Simulation summary

Si diffusion along the Σ3 (112)[1-10] symmetric tilt grain boundary in fcc Al was studied in RPBE (remark: the same calculation in r2SCAN missed its lab check), where its migration barrier of the pair of substitutional Si and a vacancy on Al sites (along [1-10]) equals 0.50 eV, its migration barrier of the pair of substitutional Si and a vacancy on Al sites (along [11-1]) equals 0.58 eV, its migration barrier of the Si interstitial or interstitialcy (along [1-10]) equals 0.35 eV and its migration barrier of the Si interstitial or interstitialcy (along [11-1]) equals 0.78 eV.